adsorbate-free Mo (110) facet, C atom (bonded to O and Ru, and to 3 Mo of the surface) of intact adsorbed RuCpEt(CO)2, coverage 0.89 × 10¹⁴ cm⁻² by r²SCAN on r²SCAN+rVV10 geometries -> ground-state partial charge on C from Bader analysis -0.07 e, final-state Bader charge of C, including the core-hole charge -0.64 e, Bader electrons gained by the adsorbate upon core-hole creation (overestimates the charge transfer) 1.06
amorphous HfO2 with 6.7 OH per nm², C atom (bonded to 3 H and Si; one of 3 alike) of intact adsorbed SiMe3Cl, coverage 0.84 per nm² by r²SCAN on r²SCAN+rVV10 geometries (remark: one small patch, and a learned potential made the glass) -> ground-state partial charge on C from Bader analysis -0.74 e, final-state Bader charge of C, including the core-hole charge -1.42 e, Bader electrons gained by the adsorbate upon core-hole creation (overestimates the charge transfer) 0.06, full span of initial-state C 1s XPS shifts within the set of like atoms (highest − lowest) 0.27 eV
α-cristobalite SiO2(101) with 4.9 single silanols per nm², C atom (in a molecule with no bond to the surface; bonded to 3 H and Si; one of 2 alike) of intact adsorbed SiMe2(NMe2)2, coverage 0.61 per nm² by r²SCAN on r²SCAN+rVV10 geometries -> ground-state partial charge on C from Bader analysis -0.70 e, final-state Bader charge of C, including the core-hole charge -1.39 e, Bader electrons gained by the adsorbate upon core-hole creation (overestimates the charge transfer) 0.04
adsorbate-free Ru (0001) facet, C atom (bonded to O and 2 C, and to Ru of the surface; C-O 1.39 Å, C-C 1.47 to 1.52 Å, C-surface Ru 2.19 Å) of intact adsorbed hexafluoroacetylacetone (enol), coverage 0.99 × 10¹⁴ cm⁻² by r²SCAN on r²SCAN+rVV10 geometries -> ground-state partial charge on C from Bader analysis 0.52 e, final-state Bader charge of C, including the core-hole charge -0.49 e, Bader electrons gained by the adsorbate upon core-hole creation (overestimates the charge transfer) 0.84